Ge3Si4C3 [Cm] (at 4 GPa) was studied in HSE06 (remark: doubtful: the k-mesh, or the interpolation on it, may be too coarse), where its electronic DOS in a window of about ±0.2 eV centered on the Fermi energy equals 0.074 states/eV per atom.
PtCoNi [P3m1] was studied in r²SCAN+rVV10, where its electronic DOS in a window of about ±0.2 eV centered on the Fermi energy equals 0.980 states/eV per atom, its spin polarization around the Fermi energy equals -65.97 % and its highest spin magnetic moment among all atomic sites equals 2.112 μ_B.
Within AM05, Ti4C3Bi [R-3m] is found to have an electronic DOS in a window of about ±0.2 eV centered on the Fermi energy of 0.704 states/eV per atom.
Within HSE06, Zn4PbSe5 [I4/mmm] is found to have an electronic DOS in a window of about ±0.2 eV centered on the Fermi energy of 0.088 states/eV per atom.
Fe2PtAl3 [P4/mmm] (+2% uniaxial strain along [100], other dimensions held) was studied in LDA (remark: doubtful: the result may owe much to the strain of another method's geometry), where its electronic DOS in a window of about ±0.2 eV centered on the Fermi energy equals 0.773 states/eV per atom, its spin polarization around the Fermi energy equals -45.45 % and its highest spin magnetic moment among all atomic sites equals 0.361 μ_B.
W5Mo2 [R-3m] (same cell size and shape as Ta2W5) was studied in OFR2, where its electronic DOS in a window of about ±0.2 eV centered on the Fermi energy equals 0.490 states/eV per atom.
Within LDA, PtIrSr2 [R3m] (same cell size and shape as Sr2IrNi) is found to have an electronic DOS in a window of about ±0.2 eV centered on the Fermi energy of 0.952 states/eV per atom and a mean Fermi speed of 3.303 10⁵ m/s.
CuPo [F-43m] was studied in PBEsol+SOC, where its electronic DOS in a window of about ±0.2 eV centered on the Fermi energy equals 0.587 states/eV per atom and its mean Fermi speed equals 5.997 10⁵ m/s.
Nb3TiCN3 [P3m1] (ε = -3.6% along [11-20], all other strain components zero) was studied in LDA, where its electronic DOS in a window of about ±0.2 eV centered on the Fermi energy equals 0.402 states/eV per atom.
ordered AlP0.5As0.5 [P4/mmm] was studied in HSE06, where its electronic DOS in a window of about ±0.2 eV centered on the Fermi energy equals 0.261 states/eV per atom and its mean Fermi speed equals 7.197 10⁵ m/s.
Sn6Si3C [I-4m2] (at 1 GPa) was studied in SG4 (remark: doubtful), where its electronic DOS in a window of about ±0.2 eV centered on the Fermi energy equals 0.200 states/eV per atom.
Sn2SiPTe2 [P-4m2] (same cell size and shape as Ti2SiPTe2) was studied in HSEsol, where its electronic DOS in a window of about ±0.2 eV centered on the Fermi energy equals 0.385 states/eV per atom.
L21 SnCuNi2 (uniaxial [110] strain of +3%) was studied in SOGGA11, where its electronic DOS in a window of about ±0.2 eV centered on the Fermi energy equals 0.654 states/eV per atom, its mean Fermi speed equals 5.149 10⁵ m/s, its E(ε) − E(0) equals 0.640 meV per atom and its uniaxial normal stress (compression negative) equals 0.619 GPa.
ZrHf2Se3Te3 [P3m1] (same cell size and shape as Hf2TiSe3Te3) was studied in rev-vdW-DF2, where its electronic DOS in a window of about ±0.2 eV centered on the Fermi energy equals 0.277 states/eV per atom.
InCuIrZr [F-43m] was studied in r²SCAN, where its electronic DOS in a window of about ±0.2 eV centered on the Fermi energy equals 0.661 states/eV per atom, its mean Fermi speed equals 3.954 10⁵ m/s, its shear modulus (VRH average) equals 43.51 GPa, its Hill-averaged Young's modulus equals 120.0 GPa, its elastic modulus C11 equals 192.8 GPa and its elastic modulus C12 equals 152.1 GPa.
Within TM, AlCu4Pt2 [C2/m] is found to have an electronic DOS in a window of about ±0.2 eV centered on the Fermi energy of 0.347 states/eV per atom.
A sheet of NbSeTe (on the lattice of MoSeTe) was studied in rSCAN, where its electronic DOS in a window of about ±0.2 eV centered on the Fermi energy equals 1.089 states/eV per atom.
Al3Ir7 [C2/m] ((010) biaxial strain, ε = -1%) was studied in PBEsol, where its electronic DOS in a window of about ±0.2 eV centered on the Fermi energy equals 0.497 states/eV per atom, its E(ε) − E(0) equals 3.900 meV per atom and its ⟨σ∥⟩ (tension positive) equals -4.734 GPa.
MnCsF6 [R-3m] was studied in AM05+SOC (remark: doubtful: the average over energy may be far from the value at the Fermi level itself, and can even change the other way), where its electronic DOS in a window of about ±0.2 eV centered on the Fermi energy equals 0.930 states/eV per atom.
TiCrP [P-62m] (+2.4% biaxial strain in the (0001) plane, other dimensions held) was studied in r²SCAN, where its electronic DOS in a window of about ±0.2 eV centered on the Fermi energy equals 0.520 states/eV per atom, its E(ε) − E(0) equals 23.05 meV per atom and its ⟨σ∥⟩ (tension positive) equals 11.55 GPa.
Within r²SCAN-L, In3RhCa4 [Pmm2] is found to have an electronic DOS in a window of about ±0.2 eV centered on the Fermi energy of 0.516 states/eV per atom.
Within AM05, Ag2PdAl3 [P3m1] (remark: doubtful) is found to have an electronic DOS in a window of about ±0.2 eV centered on the Fermi energy of 0.295 states/eV per atom.
Within MS-B86bl, RbCuGaF6 [P312] (remark: doubtful: the average over energy may be far from the value at the Fermi level itself, and can even change the other way) is found to have an electronic DOS in a window of about ±0.2 eV centered on the Fermi energy of 0.590 states/eV per atom.
Within HSE06, ordered AlP0.2As0.8 [R-3m] (uniaxial [0001] strain of +2.4%) is found to have an electronic DOS in a window of about ±0.2 eV centered on the Fermi energy of 0.265 states/eV per atom.
Within PBEsol, Y2AuCu [Pmc21] is found to have an electronic DOS in a window of about ±0.2 eV centered on the Fermi energy of 0.783 states/eV per atom.
Fe3Mn2 [I4/mmm] was studied in MN15-L, where its electronic DOS in a window of about ±0.2 eV centered on the Fermi energy equals 0.987 states/eV per atom, its spin polarization around the Fermi energy equals -49.14 % and its highest spin magnetic moment among all atomic sites equals 3.340 μ_B.
Within r²SCAN+rVV10, Pt7Ti [P-6m2] is found to have an electronic DOS in a window of about ±0.2 eV centered on the Fermi energy of 1.131 states/eV per atom.
Rh3TiCa2 [R-3m] was studied in vdW-DF3-opt1, where its electronic DOS in a window of about ±0.2 eV centered on the Fermi energy equals 0.777 states/eV per atom.
CuYO3 [R-3c] was studied in WC, where its electronic DOS in a window of about ±0.2 eV centered on the Fermi energy equals 0.254 states/eV per atom.
Within PBEsol, Nb2SN [P6_3/mmc] is found to have an electronic DOS in a window of about ±0.2 eV centered on the Fermi energy of 0.684 states/eV per atom, a shear modulus (VRH average) of 37.02 GPa, a Hill-averaged Young's modulus of 103.5 GPa, an elastic modulus C11 of 179.9 GPa, an elastic modulus C12 of 137.0 GPa and an elastic modulus C13 of 184.1 GPa.
Within LDA, WPt4 [I4/m] is found to have an electronic DOS in a window of about ±0.2 eV centered on the Fermi energy of 0.872 states/eV per atom.
Within r²SCAN, W8Pt [I4/mmm] is found to have an electronic DOS in a window of about ±0.2 eV centered on the Fermi energy of 0.737 states/eV per atom.